Calculated properties

| compound | symmetry | case | method | remark | result |
|---|---|---|---|---|---|
| skutterudite iron triantimonide | - | - | DFT-PBEsol | - | mean density of states in a window of roughly ±0.4 eV centred on EF 0.744 states/eV per atom; spin polarisation in the vicinity of the Fermi level -59.68 %; max. atomic spin moment ms 0.897 Bohr magnetons |
| Sn2GeTe3 | No. 164 | - | DFT-PBE | - | ΔEf -0.21 eV per atom |
| tantalum nitride | No. 225 | in the CrN lattice | DFT-PBE | - | ⟨dNN⟩ 2.075 Å; mean Ta-site bond distance (CN = 6) 2.075 Å |
| Ta2W2CN | P2/m | - | DFT-PBEsol | - | mean density of states in a window of roughly ±0.2 eV centred on EF 0.435 states/eV per atom |
| WV2MoO10 | - | isolated sheet, +0.5% equibiaxial in-plane strain | DFT-PBE | - | max. atomic spin moment ms 0.890 Bohr magnetons; strain energy 0.000 meV per atom; mean normal membrane stress (tension positive) 0.123 N/m |
| Bi4NO4Cl | No. 12 | - | DFT-PBEsol | - | computed Eg 0.59 eV |
| ZrCuPb2 | P4/nmm | +3.6% biaxial strain in the (001) plane, other dimensions held | DFT (LDA) | - | mean density of states in a window of roughly ±0.2 eV centred on EF 0.539 states/eV per atom |
| LiWO3 | Pm-3m | - | DFT-PBEsol | - | calculated density 6.924 g/cm³; ⟨dNN⟩ 2.087 Å; a-axis lattice constant 3.854 Å; mean Li-site bond distance (CN = 12) 2.725 Å |
| La2NiHfO6 | No. 123 | - | MACE-MPA-0 (machine-learned potential) | - | V/N 13.1 A^3/atom |
| CuAu-ordered Ga0.5Al0.5As | - | uniaxial [100] strain of -3% | MACE-MPA-0 (machine-learned potential) | - | V/N 23.3 A^3/atom |
| Ge2SSe | Pmn21 | - | DFT (LDA) | doubtful: it includes the strain energy of another functional's geometry | ΔEf -0.28 eV per atom |
| InGe2SbTe5 | No. 156 | - | DFT-PBE | doubtful: the gap is so narrow that the bands may be crossed or inverted | computed Eg 0.06 eV |
| PbBi2TiO6 | R3 | -1% biaxial strain in the (0001) plane | DFT (LDA) | - | average electron effective mass 0.99 m_e |
| ordered Sn0.25Si0.75C | No. 38 | [100] axis strained by +1.6%, remaining dimensions unchanged | DFT-PBE | - | computed Eg^dir 1.403 eV |
| NaTa2O5 | Pmmn | on the lattice of NaV2O5 | DFT-r2SCAN | - | ⟨dNN⟩ 1.938 Å; mean Ta-site bond distance (CN = 5) 1.964 Å |
| ordered SnS1.5Se0.5 | - | isolated sheet, +2% equibiaxial in-plane strain | HSE06@PBE | doubtful | E_vac − E_VBM 6.89 eV |